crystal  symmetry  theory  lowest zone-centre optic mode frequency (negative when imaginary) [cm-1]
Zr2GaSi2  C2/c  PET-OMat-S (machine-learned potential)  90.79